Computed values

r2SCAN gives Cu₂TlS₂ [I4/mmm] a D(E) averaged from about 0.2 eV below to about 0.2 eV above E_F of 0.588 states/eV per atom.

PBE predicts that antiperovskite Cr₃GaN (+3% uniaxial strain along [111], other dimensions held) has an avg. NN distance r_NN of 2.085 Å, a shortest Cr–neighbor distance in the first coordination shell of 1.930 Å and a distance from Cr to its farthest first-shell neighbor of 1.930 Å.

SevenNet-l3i5+D3(BJ) (machine-learned potential) gives Zn3ScGaO6 [R3m] a single-crystal elastic constant C44 of 40.92 GPa.

PET-OMat-S (machine-learned potential) predicts that In₂Ga₂PAs₂Sb [Pmm2] (+1.6% uniaxial strain along [001], other dimensions held) has a ΔE vs. the undeformed cell of 1.672 meV/atom and a tension-positive uniaxial stress of 1.222 GPa.

r2SCAN gives Cd₃Zn₂Se₅ [R3m] (+0.5% biaxial strain in the (11-20) plane) a harmonic average of the effective mass of holes over crystal directions of 0.296 mₑ, a ΔE vs. the undeformed cell of 0.297 meV/atom and a mean in-plane stress (negative in compression) of 0.461 GPa.

MEAM (force field) gives Mn [Fm-3m] (started as Fmmm) an energy relative to the face-centred cubic (fcc) structure of 0.00 meV/atom.

r2SCAN+D3(BJ) predicts that InTe [R3m] (remark: doubtful: it includes the strain energy of another functional's geometry) has a ΔE (vs. P6̄m2 phase) of -0.38 meV/atom.

LDA predicts that In3AlO6 [R3] (-0.8% biaxial strain in the (0001) plane) has a strain component in the direction normal to (0001) of 0.788 %.

PBEsol predicts that InGa₂N₃ [I4̄m2] (+2% uniaxial strain along [001]) (remark: without LO-TO splitting) has a top zone-centre optical mode of 644 cm^-1.

PBEsol gives CrTaNbC₃ [Amm2] (spins alternating (100) planes) a D(E) averaged from about 0.4 eV below to about 0.4 eV above E_F of 0.410 states/eV per atom, a largest local spin magnetic moment μ_spin of 1.869 μB and an energy referenced to the state obtained from a ferromagnetic (FM) initial guess of -31.45 meV per Cr atom.

LDA gives a sheet of In2S3 a calculated direct band gap of 1.712 eV.

MACE-MPA-0 (machine-learned potential) gives CaPbTi₂O₆ [P4/mmm] a volume of 12.2 Å^3/atom.

MACE-MPA-0 (machine-learned potential) predicts that TiCo₂Ni [P4/mmm] (-1.6% biaxial strain in the (100) plane) has a ΔE vs. the undeformed cell of 6.637 meV/atom and a mean in-plane stress (negative in compression) of -5.794 GPa.

PBE0 predicts that defect chalcopyrite CdIn₂Se₄ [I4̄] has a calculated electronic band gap of 2.30 eV. Measurements on it find a band gap of 1.3 eV (β, indirect, absorption edge).

WC gives NaLiS₂ [P6₃/mmc] (-3% biaxial strain in the (0001) plane) a harmonic average of the effective mass of holes over crystal directions of 0.650 mₑ, a ΔE vs. the undeformed cell of 8.595 meV/atom and a mean in-plane stress (negative in compression) of -2.479 GPa.

PBEsol predicts that Ba2TiSnO6 [P4/mmm] (+0.75% uniaxial strain along [100]) (remark: doubtful) has an effective mass of electrons of 0.66 mₑ.